Sc<sub>4</sub>Zr<sub>2</sub>Co<sub>2</sub>N [#12] by DFT (r2SCAN) => formation energy per atom -0.57 eV per atom
LaRhIn<sub>5</sub> [#123] by DFT (r2SCAN) => formation energy per atom -0.58 eV per atom
Ba3Nb4O12 [P4/mmm] by hybrid DFT (HSE06) => formation energy per atom -2.92 eV per atom
LiAsO<sub>3</sub> [#15] by DFT (r2SCAN) => formation energy per atom -1.68 eV per atom